ordered Hf0.5Zr0.5C (P4/mmm) by DFT-r2SCAN => T_c (μ* = 0.10) 0.00 K, T_c (μ* = 0.16) 0.00 K
HfZr3N (Pm-3m) by DFT-r2SCAN => T_c (μ* = 0.10) 2.4 K, T_c (μ* = 0.16) 0.81 K
L12 PtCu3 by PBEsol + spin-orbit coupling => T_c (μ* = 0.10) 0.00 K, T_c (μ* = 0.16) 0.00 K
Rh3Tl2S2 (R-3m) by DFT-r2SCAN => T_c (μ* = 0.10) 4.0 K, T_c (μ* = 0.16) 2.0 K
Sc3As2Te (P63/mmc) by PBEsol + spin-orbit coupling => T_c (μ* = 0.10) 0.00 K, T_c (μ* = 0.16) 0.00 K
Ti4C3N (R-3m) by DFT-r2SCAN => T_c (μ* = 0.10) 0.00 K, T_c (μ* = 0.16) 0.00 K
Sc4RhIr2 (R-3m) by DFT-r2SCAN => T_c (μ* = 0.10) 0.00 K, T_c (μ* = 0.16) 0.00 K
YHg3 (P63/mmc) by PBEsol + spin-orbit coupling => T_c (μ* = 0.10) 1.8 K, T_c (μ* = 0.16) 0.80 K
Nb3AsTe3 (P6_3/m) by PBEsol + spin-orbit coupling => T_c (μ* = 0.10) 0.00 K, T_c (μ* = 0.16) 0.00 K
La3Pd2CuIn3 (P-62m) by DFT-r2SCAN => T_c (μ* = 0.10) 0.71 K, T_c (μ* = 0.16) 0.14 K
TiP-type HfAs by DFT-r2SCAN => T_c (μ* = 0.10) 0.00 K, T_c (μ* = 0.16) 0.00 K
ordered HfAs0.5P0.5 (P6_3/mmc) by DFT-r2SCAN => T_c (μ* = 0.10) 0.00 K, T_c (μ* = 0.16) 0.00 K
LaPdSb2 (P4/nmm) by DFT-r2SCAN => T_c (μ* = 0.10) 7.7 K, T_c (μ* = 0.16) 5.9 K
IrSn2 (Fm-3m) by PBEsol + spin-orbit coupling => T_c (μ* = 0.10) 1.1 K, T_c (μ* = 0.16) 0.27 K
SrRh2As2 (I4/mmm) by DFT-r2SCAN => T_c (μ* = 0.10) 3.8 K, T_c (μ* = 0.16) 1.9 K
LiNi2P2 (I4/mmm) by DFT-r2SCAN => T_c (μ* = 0.10) 0.59 K, T_c (μ* = 0.16) 0.00 K